Q: What does PBEsol give for Si: the Si(001) surface with 1 B and 2 Si added, structure 954c66?
A: The energy relative to the starting structure is -2.32 eV.

Task: estimate the PBEsol result for HfO2: polar orthorhombic HfO2 with 3 O removed, in charge state +2, structure 701f74.
Answer: energy relative to the starting structure 0.54 eV

Task: estimate the PBEsol result for SiO2: α-quartz with 2 H added, in charge state +2, structure 8b0bdd.
Answer: energy relative to the starting structure -0.84 eV

Q: What does PBEsol give for AlN: AlN with 1 C added, and 1 Al and 2 N removed, in charge state +1, structure 92f19e?
A: The energy relative to the starting structure is -1.30 eV.